First-principles data

clean Al(111), ordered monolayer of the alcohol C12H26O (R-OH → RO* + ½ H2, R = dodecyl), 4.84 molecules per nm², 1 per cell / optB88-vdW on rev-vdW-DF2 geometries (remark: not checked against measurements; noisy by about 0.05 eV) / work function of the uncoated surface 4.26 eV
HfSiO4 (I41/amd), Al on Si's site next to B on Si's site, charge -1, spin 1/2, about Cs symmetry, nucleus: Hf with 8 O at 2.08 to 2.36 Å, 2.36 Å from the atom with the most spin / DD-PBE0 on HSE06 geometries / net spin on the atom (in its Voronoi cell) -0.009 electrons
regular Si-O bond near the interface of HfO2/nitrided SiO2 on Si(001), 1.4 Å into the amorphous SiO2 from interface 2, the first interface of SiO2 with HfO2, total charge 0, reaction: Si-O + H2 → Si-H + H-O / HSE06 + transition-state theory with a kT/h prefactor (remark: one path at one site in one model; an end point may not be fully relaxed; not checked against measurements) / log10 of the zero-point-corrected reverse rate per second (at 125 °C) 6.8 / log10 of the zero-point-corrected reverse rate per second (at 400 °C) 9.5
4H-SiC (P63mc), Be on Si's site next to Cl on C's site, 4H polytype, charge +1, on the C site with 4 Si at 1.89 Å and the Si site with 4 C at 1.89 to 1.90 Å, atom: Cl with 1 Be at 2.25 Å and 3 Si at 2.25 to 2.30 Å, part of the defect / PBEsol ΔSCF on r2SCAN geometries (remark: such values missed their lab check, which had only other elements) / core-level Cl 2p binding-energy shift (relative to Cl on C's site at charge +3) -1.00 eV
a single Co adatom at a B step (with a triangular microfacet) of Pd(111) / transition-state theory on r2SCAN+rVV10 with PBEsol's prefactor (remark: this method missed its lab check on barriers; the adatom is metastable, as it's lower once it enters or rearranges the surface; the slab's magnetism may be an artefact) / rate per path of hopping on the terrace (25 °C) 1.5e+10 s⁻¹ / rate per path of hopping on the terrace (100 °C) 4.4e+10 s⁻¹ / rate per path of hopping on the terrace (250 °C) 1.5e+11 s⁻¹
aqueous cleavage of the Si-O bond of Si(CH3)(OH)2-OSiH3 (a cluster model of a low-k organosilicate) by water (helped by F⁻), 3 further explicit waters, etchant at 1 mol/L, associative path / PBE0-D3(BJ)/SMD//B3LYP-D4 (remark: this method missed its lab check) / Gibbs energy barrier at 25 °C (largest rise from the reactants or any minimum reached first) 87.4 kJ/mol / log10 of the Eyring rate per bond in s⁻¹ (25 °C, 1 mol/L of etchant) -2.5
Co solute at the fcc Ir Σ3 (112)[1-10] STGB, substituting for Ir, 5.52 solute atoms per nm² / r2SCAN + Landauer transport (remark: this method missed its lab check on pure metals' clean boundaries; the functionals differ widely on the added resistance; what a magnetic solute adds depends strongly on the functional; may not be converged) / specific resistance of one spin channel alone (spin up) 1.60 fΩ m² / specific resistance of one spin channel alone (spin down) 1.48 fΩ m²
nitrided SiO2/4H-SiC (polar faces), O atom (bonded to 3 Si at 1.75 to 1.76 Å; 4.2 Å from the defect's centre; 3.1 Å into the amorphous SiO2 from the interface at the Si face (0001) of 4H-SiC) at an O vacancy (charge +1; spin moment 1 μB; 5.4 Å into the amorphous SiO2 from the interface at the C face (000-1) of 4H-SiC) in a stack / PBEsol ΔSCF on HSE06 geometries (remark: atoms' shifts narrowly missed their lab check; one small model of the interface; the carrier is trapped on other atoms nearby) / final-state (screening) part of the O 1s shift (relative to the same atom without the defect) -0.07 eV
a-InGaZnO4 (low density, 4.75 g/cc), O atom (neighbours Ga at 1.85 Å (which has 4 O), Ga at 1.91 Å (4 O), In at 2.32 Å (6 O); 3.11 Å from the defect) at an O vacancy with one H 4.1 Å away (charge 0; as H on metal; the missing O was bonded to 1 In and 2 Ga; the metals nearest to the vacant site are In at 1.7 Å, Ga at 2.3 Å, Zn at 2.3 Å, Zn at 3.8 Å and Ga at 3.8 Å) / HSE06 on r2SCAN geometries (remark: a learned potential made the glass; this form is never the stable one in HSE06) / net s spin on the atom (in its PAW sphere) 0.008 electrons / net p spin on the atom (in its PAW sphere) 0.048 electrons
breaking of the Hf–O bond of cluster Hf(OH)3–OY(OH)2(H2O) (model of doped or mixed HfO2) by H2O2 in water without cleaving the O–O bond of H2O2, 3 further explicit waters, etchant at 1 mol/L, a path on which the metal first binds the new group / ωB97M-V/C-PCM//B3LYP-D4 (remark: this method missed its lab check; the change with temperature is unreliable; the metal has fewer neighbors than in many solids, so may react far more easily than its film; the metal may hold too few waters; ωB97M-V's barriers on metals are below measured ones; forms with a further bridge, which can be much lower, were left out) / log10 of the Eyring rate per bond in s⁻¹ (80 °C, 1 mol/L of etchant) 2.9
monoclinic ZrO2, Li substitutional on Zr, charge -2, spin 1/2, about C1 symmetry, nucleus: O with 2 Zr at 2.17 to 2.23 Å and 1 Li at 2.18 Å, with the most spin / hybrid DFT (HSE06) (remark: this charge is never the stable one) / isotropic ¹⁷O hyperfine coupling a -40.7 MHz / axial ¹⁷O hyperfine coupling b (A∥ = a + 2b) -130 MHz / quadrupole coupling eQVzz/h of ¹⁷O -15.7 MHz / field-gradient asymmetry η 0.08 / net spin on the atom (in its Voronoi cell) 0.900 electrons / net s spin on the atom (in its PAW sphere) 0.012 electrons
clean Cu2O(111), O atom (in C2F3O2; bonded to C, and to Cu of the surface) of reacted CF3COOH (split into C2F3O2 (on Cu) and H (on O)), coverage 0.81 per nm² / r2SCAN on r2SCAN+rVV10 geometries (remark: another termination may be more stable; the surface is metastable, as it has a lower form; includes a rearrangement of the slab; other products may be lower) / Bader charge of O (ground state) -1.20 e / Bader charge of O (with the core hole, counting its charge) -0.71 e / adsorbate's gain of Bader electrons with the core hole (which overstates the charge transfer) 0.23
a-Ga2O3, Ga atom (bonded to 4 O at 1.82 to 1.88 Å) (the higher in coupling of 2 such), defect-free, quenched sample 6 / HSE06 on r2SCAN geometries (remark: such values missed their lab check; a learned potential made the glass) / quadrupole coupling C_Q of ⁷¹Ga 13.8 MHz
the aqueous cleavage of the Si-O bond of Si(CH3)2-O in the ring Si(CH3)2O(SiH2O) (a cluster model of a low-k organosilicate) by OH⁻, 3 further explicit waters, etchant at 1 mol/L, direct path with no adduct / B3LYP-D4/C-PCM (remark: this method missed its lab check) / Gibbs energy rise at 25 °C (between the two points that set ωB97M-V's barrier) 36.7 kJ/mol
OH,H-passivated GaN(10-10) (1 OH per outermost Ga, 1 H per outermost N), recoil ejection of NH from the surface, kick along the outward normal to the group NH as a whole, which has 3 N-Ga bonds to the surface and whose N lies 2.22 Å below the highest atom, 0.99 nm² cell at 0 K, one trajectory after a recoil of 8.318 eV / r2SCAN molecular dynamics / force pulling the NH back (at 108.05 fs) -0.39 eV/Å / force pulling the NH back (at 131.03 fs) -0.29 eV/Å / force pulling the NH back (at 149.52 fs) 0.01 eV/Å / force pulling the NH back (at 168.84 fs) 0.03 eV/Å / force pulling the NH back (at 187.89 fs) 0.04 eV/Å
Si3H8* → SiH3SiH2SiH2* + H* on Si-terminated CoSi2(111) with 4.0 Cp nm⁻² preadsorbed, 1.49 nm² cell / rev-vdW-DF2 (remark: the layer has a lower arrangement that the search missed) / Si-H distance in the transition state (breaking bond) 1.86 Å / magnitude of the transition state's imaginary frequency (rigid slab) 634 cm-1 / net Bader charge on the adsorbate in the transition state -0.17 e / zero-point correction to the forward barrier -0.12 eV
wet-etch step in which aqueous OH⁻ breaks the Ge-O bond of the SiGe oxide model Ge(OH)F2-OSiH3, 3 further explicit waters, etchant at 1 mol/L, associative path / B3LYP-D4/C-PCM (remark: this method missed its lab check) / Gibbs energy rise at 25 °C (between the two points that set ωB97M-V's barrier) 50.8 kJ/mol
inward diffusion of O at the Ru(10-10) surface, the most weakly bound atom of an adsorbed layer of 10.1 O atoms/nm² (7 per cell), with the others left on the surface, from its most stable site on the surface to that up to 2.15 Å deep / RPBE + harmonic transition-state theory on rescaled rev-vdW-DF2 geometries and vibrations (remark: not checked against measurements; a lower route may have been missed; the saddle leads to a state with another adatom moved) / log10 of the rate constant in s⁻¹ (200 °C) -17.0 / log10 of the rate constant in s⁻¹ (300 °C) -11.8 / log10 of the rate constant in s⁻¹ (400 °C) -8.2
HfZrO4 (Pc), Sc-W pair (Sc_Hf–W_Hf), an ordered alloy, in its lowest form at each charge / DD-r2SCAN (remark: not checked against measurements) / relaxation volume (charge +1, Fermi level at the valence band top) -4.1 Å³ / relaxation volume (charge +1, Fermi level at the conduction band bottom) -2.0 Å³ / slope of the formation energy with tensile biaxial strain in the (001) plane (charge +1, Fermi level at the valence band top) 71 meV/% / slope of the formation energy with tensile strain under uniaxial stress along [100] (charge +1, Fermi level at the valence band top) -13 meV/%
cyclo-CH2CH2CH2CH2CH adsorbed on Pt(111) / rev-vdW-DF2 (remark: this method missed its lab check) / formation energy (against CH4(g) and H2(g)) 3.10 eV
hydroxylated alpha-Al2O3 (0001) carrying 15.3 × 10¹⁴ bridging OH/cm², band of the O-H stretch of hydrogen-bonded OH bonded to two Al and Ru (one mode per cell) at the reacting site after the step Ru(dmbd)(CO)3 → Ru(dmbd)(CO)2* + CO (dmbd = 2,3-dimethylbutadiene), 1.4 nm² cell / r2SCAN+rVV10 (remark: such values missed their lab check in r2SCAN+rVV10; the product may have lower forms; rough for a hydrogen-bonded group) / anharmonic wavenumber (Morse estimate) 3234 cm-1
cubic OsAl (Pm-3m), vacancy-mediated Pd diffusion, on Os's site, paired with a vacancy of Os / PBEsol on r2SCAN geometries (remark: not checked against measurements) / solute-vacancy binding energy (positive if they attract) 0.20 eV
bare (100)-oriented germanium surface with asymmetric dimers in a primitive (2×2) pattern, N atom (bonded to 2 C and Hf, and to Ge of the surface; one of 2 alike) of intact adsorbed HfCp(NMe2)3, coverage 0.78 per nm² / HSE06 ΔSCF on r2SCAN+rVV10 geometries (remark: its lab check passed, but had no case like this; partly dissociated, with a bond stretched by over 18%) / core-level N 1s binding energy (from the vacuum level of the adsorbate-free surface, calibrated to one measured line) 403.86 eV
beta-Si3N4 (10-10) (clean surface), surface N atom (bonded to H and 2 Si; donating an H bond to N; level with the adsorbate-free surface's top heavy atom) beside reacted acetylacetone (enol) (split into C5H7O2 (on Si) and H (on N)), coverage 0.76 per nm² / r2SCAN on r2SCAN+rVV10 geometries (remark: other products may be lower) / Bader charge of N (ground state) -2.01 e / Bader charge of N (with the core hole, counting its charge) -1.57 e